Relaxed structures from a DFT study of HCOO adsorbed on Ru(0001) precovered with 1.3 dmbd per nm²

They can include metastable forms and reference structures, such as a clean host or a free molecule. Learned potentials proposed many of the starting structures, and made any amorphous part.

A slab (C13H21O2Ru100), relaxed in rev-vdW-DF2 with the first 50 atoms held:
136
Lattice="13.5531 0 0 -6.7765 11.7373 0 0 0 25" pbc="T T F"
Ru 0 1.565 6
Ru 2.711 1.565 6
Ru 5.421 1.565 6
Ru 8.132 1.565 6
Ru 10.842 1.565 6
Ru -1.355 3.912 6
Ru 1.355 3.912 6
Ru 4.066 3.912 6
Ru 6.777 3.912 6
Ru 9.487 3.912 6
Ru -2.711 6.26 6
Ru 0 6.26 6
Ru 2.711 6.26 6
Ru 5.421 6.26 6
Ru 8.132 6.26 6
Ru -4.066 8.607 6
Ru -1.355 8.607 6
Ru 1.355 8.607 6
Ru 4.066 8.607 6
Ru 6.776 8.607 6
Ru -5.421 10.955 6
Ru -2.711 10.955 6
Ru 0 10.955 6
Ru 2.711 10.955 6
Ru 5.421 10.955 6
Ru 1.355 0.782 8.138
Ru 4.066 0.782 8.138
Ru 6.777 0.782 8.138
Ru 9.487 0.782 8.138
Ru 12.198 0.782 8.138
Ru 0 3.13 8.138
Ru 2.711 3.13 8.138
Ru 5.421 3.13 8.138
Ru 8.132 3.13 8.138
Ru 10.843 3.13 8.138
Ru -1.355 5.477 8.138
Ru 1.355 5.477 8.138
Ru 4.066 5.477 8.138
Ru 6.777 5.477 8.138
Ru 9.487 5.477 8.138
Ru -2.711 7.825 8.138
Ru 0 7.825 8.138
Ru 2.711 7.825 8.138
Ru 5.421 7.825 8.138
Ru 8.132 7.825 8.138
Ru -4.066 10.172 8.138
Ru -1.355 10.172 8.138
Ru 1.355 10.172 8.138
Ru 4.066 10.172 8.138
Ru 6.777 10.172 8.138
Ru -0.001 10.949 10.231
Ru -0.006 1.569 10.283
Ru 2.712 1.567 10.264
Ru 5.429 1.555 10.283
Ru 8.129 1.564 10.273
Ru 10.842 1.567 10.277
Ru -1.353 3.915 10.268
Ru 1.35 3.914 10.281
Ru 4.057 3.919 10.277
Ru 6.785 3.916 10.282
Ru 9.49 3.917 10.286
Ru -2.716 6.269 10.271
Ru 0.004 6.263 10.273
Ru 2.712 6.267 10.265
Ru 5.428 6.262 10.257
Ru 8.127 6.266 10.272
Ru -4.066 8.608 10.275
Ru -1.359 8.595 10.273
Ru 1.357 8.609 10.282
Ru 4.076 8.6 10.28
Ru 6.769 8.601 10.271
Ru -5.408 10.974 10.272
Ru -2.711 10.959 10.289
Ru 2.709 10.955 10.279
Ru 5.41 10.964 10.271
Ru 9.502 0.801 12.328
Ru 8.162 3.142 12.331
Ru -0.011 3.183 12.319
Ru 2.702 3.17 12.326
Ru 5.41 3.164 12.345
Ru 10.822 3.151 12.331
Ru 6.785 5.448 12.333
Ru -1.359 5.485 12.339
Ru 1.363 5.485 12.34
Ru 4.029 5.497 12.317
Ru 9.508 5.461 12.333
Ru -2.671 7.809 12.332
Ru 0.002 7.782 12.335
Ru 2.691 7.83 12.331
Ru -1.363 10.136 12.348
Ru -4.056 10.176 12.342
Ru 4.029 10.175 12.319
Ru 6.795 10.183 12.302
Ru 1.339 0.818 12.372
Ru 6.811 0.767 12.421
Ru 12.192 0.788 12.375
Ru 5.397 7.823 12.44
Ru 8.133 7.846 12.411
Ru 1.392 10.167 12.359
Ru 4.104 0.804 12.459
C 7.994 9.315 14.12
C -0.121 11.022 14.07
C 4.341 2.195 14.171
H -0.976 10.254 14.225
H 5.172 2.992 14.259
H 7.102 9.998 14.288
C 6.278 0.634 14.49
O 12.383 0.807 14.498
O 1.098 0.917 14.488
C 4.79 0.864 14.539
H -4.667 9.821 14.546
H 0.797 10.586 14.53
H 6.941 5.236 14.638
C 6.438 7.389 14.623
C 7.801 7.93 14.553
C 5.26 8.198 14.601
H 3.431 2.582 14.663
H 5.328 9.269 14.819
H 4.353 7.736 15.002
C -0.038 0.882 15.054
H 5.252 5.639 15.094
C 6.294 5.982 15.156
H -3.696 7.751 15.186
H 8.964 6.226 15.278
H 8.2 1.123 15.368
H 7.023 2.449 15.43
C 8.875 7.313 15.421
H 2.951 0.287 15.534
C 7.134 1.356 15.509
H -2.57 10.753 15.53
C 4.03 0.1 15.602
H -0.034 0.923 16.161
H 6.608 5.953 16.217
H 6.843 1.059 16.535
H 8.66 7.501 16.491
H 4.375 0.423 16.603

A slab (C13H21O2Ru100), relaxed in rev-vdW-DF2 with the first 50 atoms held:
136
Lattice="13.5531 0 0 -6.7765 11.7373 0 0 0 25" pbc="T T F"
Ru 0 1.565 6
Ru 2.711 1.565 6
Ru 5.421 1.565 6
Ru 8.132 1.565 6
Ru 10.842 1.565 6
Ru -1.355 3.912 6
Ru 1.355 3.912 6
Ru 4.066 3.912 6
Ru 6.777 3.912 6
Ru 9.487 3.912 6
Ru -2.711 6.26 6
Ru 0 6.26 6
Ru 2.711 6.26 6
Ru 5.421 6.26 6
Ru 8.132 6.26 6
Ru -4.066 8.607 6
Ru -1.355 8.607 6
Ru 1.355 8.607 6
Ru 4.066 8.607 6
Ru 6.776 8.607 6
Ru -5.421 10.955 6
Ru -2.711 10.955 6
Ru 0 10.955 6
Ru 2.711 10.955 6
Ru 5.421 10.955 6
Ru 1.355 0.782 8.138
Ru 4.066 0.782 8.138
Ru 6.777 0.782 8.138
Ru 9.487 0.782 8.138
Ru 12.198 0.782 8.138
Ru 0 3.13 8.138
Ru 2.711 3.13 8.138
Ru 5.421 3.13 8.138
Ru 8.132 3.13 8.138
Ru 10.843 3.13 8.138
Ru -1.355 5.477 8.138
Ru 1.355 5.477 8.138
Ru 4.066 5.477 8.138
Ru 6.777 5.477 8.138
Ru 9.487 5.477 8.138
Ru -2.711 7.825 8.138
Ru 0 7.825 8.138
Ru 2.711 7.825 8.138
Ru 5.421 7.825 8.138
Ru 8.132 7.825 8.138
Ru -4.066 10.172 8.138
Ru -1.355 10.172 8.138
Ru 1.355 10.172 8.138
Ru 4.066 10.172 8.138
Ru 6.777 10.172 8.138
Ru -0.002 10.953 10.23
Ru -0.006 1.571 10.274
Ru 2.707 1.569 10.255
Ru 5.43 1.555 10.281
Ru 8.128 1.566 10.271
Ru 10.846 1.564 10.278
Ru -1.355 3.915 10.27
Ru 1.354 3.912 10.29
Ru 4.06 3.919 10.268
Ru 6.788 3.912 10.283
Ru 9.485 3.911 10.282
Ru -2.716 6.264 10.269
Ru 0.008 6.255 10.286
Ru 2.709 6.259 10.269
Ru 5.426 6.261 10.262
Ru 8.125 6.265 10.272
Ru -4.067 8.604 10.277
Ru -1.358 8.597 10.281
Ru 1.352 8.61 10.286
Ru 4.08 8.599 10.282
Ru 6.772 8.605 10.265
Ru -5.415 10.97 10.27
Ru -2.714 10.961 10.288
Ru 2.709 10.954 10.284
Ru 5.416 10.962 10.267
Ru 1.341 0.815 12.33
Ru 9.521 0.796 12.337
Ru 12.2 0.79 12.339
Ru -0.015 3.105 12.332
Ru 2.705 3.137 12.332
Ru 8.163 3.138 12.334
Ru 10.836 3.133 12.342
Ru 5.409 3.163 12.346
Ru 6.779 5.443 12.335
Ru -1.405 5.461 12.319
Ru 4.055 5.493 12.312
Ru 9.504 5.453 12.333
Ru -2.696 7.803 12.324
Ru 2.738 7.854 12.312
Ru -1.382 10.146 12.337
Ru -4.071 10.191 12.347
Ru 1.4 10.18 12.347
Ru 4.041 10.196 12.325
Ru 6.796 10.229 12.337
Ru 6.805 0.761 12.433
Ru 1.36 5.475 12.382
Ru -0.003 7.792 12.37
Ru 5.4 7.828 12.432
Ru 8.133 7.846 12.407
Ru 4.08 0.804 12.461
C 7.995 9.325 14.122
C -0.17 11.003 14.077
C 4.336 2.221 14.164
H -1.029 10.231 14.212
H 5.194 2.988 14.258
H 7.11 10.015 14.32
C 6.229 0.612 14.501
C 4.744 0.872 14.527
O 1.248 5.678 14.502
O 0.133 7.659 14.488
C 7.826 7.933 14.549
H -4.656 9.822 14.54
H 0.736 10.555 14.544
H 7.01 5.218 14.623
C 6.476 7.366 14.623
C 5.281 8.151 14.602
H 3.445 2.639 14.665
H 5.33 9.22 14.829
H 4.386 7.666 15.004
H 5.32 5.598 15.102
C 0.697 6.674 15.055
C 6.358 5.955 15.15
H -3.66 7.78 15.158
H 9.019 6.244 15.26
H 8.148 1.078 15.399
C 8.918 7.33 15.405
H 2.856 0.344 15.458
C 7.083 1.321 15.532
H 6.984 2.415 15.46
H -2.693 10.787 15.522
C 3.931 0.139 15.575
H 6.687 5.926 16.206
H 0.709 6.69 16.162
H 8.714 7.515 16.478
H 4.234 0.469 16.587
H 6.781 1.019 16.553

A slab (C13H21O2Ru100), relaxed in rev-vdW-DF2 with the first 50 atoms held:
136
Lattice="13.5531 0 0 -6.7765 11.7373 0 0 0 25" pbc="T T F"
Ru 0 1.565 6
Ru 2.711 1.565 6
Ru 5.421 1.565 6
Ru 8.132 1.565 6
Ru 10.842 1.565 6
Ru -1.355 3.912 6
Ru 1.355 3.912 6
Ru 4.066 3.912 6
Ru 6.777 3.912 6
Ru 9.487 3.912 6
Ru -2.711 6.26 6
Ru 0 6.26 6
Ru 2.711 6.26 6
Ru 5.421 6.26 6
Ru 8.132 6.26 6
Ru -4.066 8.607 6
Ru -1.355 8.607 6
Ru 1.355 8.607 6
Ru 4.066 8.607 6
Ru 6.776 8.607 6
Ru -5.421 10.955 6
Ru -2.711 10.955 6
Ru 0 10.955 6
Ru 2.711 10.955 6
Ru 5.421 10.955 6
Ru 1.355 0.782 8.138
Ru 4.066 0.782 8.138
Ru 6.777 0.782 8.138
Ru 9.487 0.782 8.138
Ru 12.198 0.782 8.138
Ru 0 3.13 8.138
Ru 2.711 3.13 8.138
Ru 5.421 3.13 8.138
Ru 8.132 3.13 8.138
Ru 10.843 3.13 8.138
Ru -1.355 5.477 8.138
Ru 1.355 5.477 8.138
Ru 4.066 5.477 8.138
Ru 6.777 5.477 8.138
Ru 9.487 5.477 8.138
Ru -2.711 7.825 8.138
Ru 0 7.825 8.138
Ru 2.711 7.825 8.138
Ru 5.421 7.825 8.138
Ru 8.132 7.825 8.138
Ru -4.066 10.172 8.138
Ru -1.355 10.172 8.138
Ru 1.355 10.172 8.138
Ru 4.066 10.172 8.138
Ru 6.777 10.172 8.138
Ru 9.485 3.912 10.242
Ru 0 10.952 10.231
Ru -0.003 1.565 10.288
Ru 2.709 1.566 10.265
Ru 5.426 1.555 10.28
Ru 8.125 1.567 10.28
Ru 10.843 1.55 10.274
Ru -1.351 3.921 10.274
Ru 1.348 3.918 10.28
Ru 4.058 3.916 10.275
Ru 6.786 3.919 10.273
Ru -2.725 6.259 10.278
Ru 0.01 6.266 10.253
Ru 2.716 6.266 10.275
Ru 5.423 6.262 10.269
Ru 8.132 6.262 10.278
Ru -4.075 8.618 10.277
Ru -1.356 8.599 10.271
Ru 1.36 8.61 10.288
Ru 4.068 8.608 10.274
Ru 6.775 8.608 10.284
Ru -5.411 10.966 10.28
Ru -2.715 10.964 10.273
Ru 2.705 10.955 10.273
Ru 5.423 10.958 10.275
Ru 9.491 0.763 12.319
Ru 8.12 3.147 12.336
Ru 10.842 3.117 12.324
Ru 0.015 3.177 12.316
Ru 2.692 3.169 12.33
Ru 5.418 3.171 12.349
Ru 1.384 5.467 12.334
Ru 4.057 5.513 12.335
Ru 6.75 5.505 12.332
Ru 0.036 7.804 12.334
Ru 2.721 7.83 12.337
Ru 5.427 7.823 12.341
Ru 8.117 7.849 12.335
Ru -2.713 7.867 12.343
Ru 6.784 10.126 12.322
Ru -4.078 10.162 12.336
Ru -1.362 10.17 12.332
Ru 4.062 10.157 12.329
Ru 1.331 0.792 12.376
Ru 4.099 0.81 12.448
Ru 6.814 0.771 12.436
Ru 12.19 0.784 12.369
Ru -1.362 5.511 12.445
Ru 1.382 10.167 12.356
Ru 9.464 5.457 12.454
C 9.697 4.013 14.118
C -1.558 6.939 14.143
C -0.152 11.043 14.084
C 4.307 2.211 14.159
H 10.548 3.237 14.224
H -1.017 10.282 14.217
H 5.134 3.011 14.262
H -2.401 7.714 14.26
C 6.24 0.651 14.503
O 12.351 0.844 14.49
O 1.067 0.883 14.486
C 4.752 0.878 14.532
C 10.1 5.355 14.518
C -1.966 5.592 14.518
H 0.757 10.6 14.55
H 3.392 2.598 14.644
H 8.795 3.586 14.6
H -0.645 7.347 14.621
C -0.068 0.868 15.05
H 8.146 1.153 15.408
H -1.273 3.747 15.444
H -0.061 5.046 15.4
H 8.199 5.859 15.43
H 2.901 0.295 15.502
C 7.074 1.359 15.55
H 6.925 2.449 15.513
C -1.132 4.835 15.531
C 9.267 6.092 15.547
H 9.376 7.184 15.457
H -2.639 10.754 15.481
C 3.977 0.102 15.576
H -0.066 0.88 16.157
H 4.319 0.403 16.586
H 6.787 1.017 16.562
H -1.422 5.131 16.558
H 9.58 5.803 16.569

A slab (C13H21O2Ru100), relaxed in rev-vdW-DF2 with the first 50 atoms held:
136
Lattice="13.5531 0 0 -6.7765 11.7373 0 0 0 25" pbc="T T F"
Ru 0 1.565 6
Ru 2.711 1.565 6
Ru 5.421 1.565 6
Ru 8.132 1.565 6
Ru 10.842 1.565 6
Ru -1.355 3.912 6
Ru 1.355 3.912 6
Ru 4.066 3.912 6
Ru 6.777 3.912 6
Ru 9.487 3.912 6
Ru -2.711 6.26 6
Ru 0 6.26 6
Ru 2.711 6.26 6
Ru 5.421 6.26 6
Ru 8.132 6.26 6
Ru -4.066 8.607 6
Ru -1.355 8.607 6
Ru 1.355 8.607 6
Ru 4.066 8.607 6
Ru 6.776 8.607 6
Ru -5.421 10.955 6
Ru -2.711 10.955 6
Ru 0 10.955 6
Ru 2.711 10.955 6
Ru 5.421 10.955 6
Ru 1.355 0.782 8.138
Ru 4.066 0.782 8.138
Ru 6.777 0.782 8.138
Ru 9.487 0.782 8.138
Ru 12.198 0.782 8.138
Ru 0 3.13 8.138
Ru 2.711 3.13 8.138
Ru 5.421 3.13 8.138
Ru 8.132 3.13 8.138
Ru 10.843 3.13 8.138
Ru -1.355 5.477 8.138
Ru 1.355 5.477 8.138
Ru 4.066 5.477 8.138
Ru 6.777 5.477 8.138
Ru 9.487 5.477 8.138
Ru -2.711 7.825 8.138
Ru 0 7.825 8.138
Ru 2.711 7.825 8.138
Ru 5.421 7.825 8.138
Ru 8.132 7.825 8.138
Ru -4.066 10.172 8.138
Ru -1.355 10.172 8.138
Ru 1.355 10.172 8.138
Ru 4.066 10.172 8.138
Ru 6.777 10.172 8.138
Ru 5.421 10.954 10.23
Ru -0.004 1.564 10.271
Ru 2.716 1.568 10.284
Ru 5.42 1.569 10.276
Ru 8.127 1.565 10.251
Ru 10.852 1.557 10.281
Ru -1.346 3.912 10.281
Ru 1.358 3.914 10.28
Ru 4.063 3.911 10.278
Ru 6.772 3.915 10.282
Ru 9.486 3.916 10.271
Ru -2.701 6.262 10.259
Ru -0.004 6.264 10.276
Ru 2.707 6.262 10.273
Ru 5.424 6.256 10.285
Ru 8.131 6.263 10.266
Ru -4.054 8.596 10.283
Ru -1.362 8.606 10.265
Ru 1.352 8.608 10.278
Ru 4.069 8.595 10.276
Ru 6.779 8.612 10.29
Ru -5.423 10.954 10.283
Ru -2.717 10.962 10.268
Ru 0.005 10.971 10.27
Ru 2.707 10.962 10.287
Ru 1.391 0.798 12.339
Ru 4.069 0.783 12.338
Ru 6.761 0.818 12.335
Ru 0.033 3.138 12.333
Ru 2.693 3.118 12.336
Ru 5.423 3.105 12.331
Ru 8.114 3.15 12.337
Ru 10.83 3.165 12.345
Ru -1.342 5.439 12.337
Ru 1.357 5.455 12.326
Ru 6.828 5.46 12.32
Ru 9.456 5.494 12.317
Ru 2.704 7.835 12.31
Ru 8.137 7.829 12.326
Ru 4.04 10.145 12.335
Ru -4.091 10.194 12.324
Ru -1.336 10.229 12.339
Ru 1.351 10.191 12.347
Ru 6.818 10.182 12.35
Ru 12.227 0.762 12.433
Ru 4.064 5.475 12.38
Ru -2.738 7.828 12.426
Ru -0.003 7.847 12.403
Ru 5.429 7.793 12.37
Ru 9.502 0.799 12.456
C -0.129 9.326 14.131
C 5.251 11.008 14.078
C 9.755 2.223 14.157
H 4.391 10.241 14.215
H 10.609 2.994 14.254
H -1.017 10.005 14.337
C 11.651 0.619 14.498
C 10.165 0.876 14.522
O 4.199 5.663 14.497
O 5.3 7.653 14.49
C -0.28 7.928 14.546
H 0.771 9.828 14.545
H 6.156 10.559 14.546
H -1.076 5.201 14.604
C -1.621 7.349 14.626
C -2.824 8.121 14.602
H 8.861 2.639 14.656
H -2.783 9.189 14.834
H -3.714 7.629 15.004
H -2.762 5.572 15.106
C -1.726 5.932 15.143
C 4.745 6.66 15.052
H 1.795 7.795 15.115
H 0.951 6.239 15.202
H 0.015 1.091 15.396
C 0.834 7.321 15.372
H 8.278 0.347 15.455
C 12.503 1.331 15.529
H -1.152 2.425 15.455
H 2.729 10.791 15.517
C 9.353 0.142 15.571
H -1.381 5.897 16.194
H 4.737 6.668 16.16
H 0.651 7.481 16.453
H 9.658 0.472 16.583
H 12.201 1.03 16.55
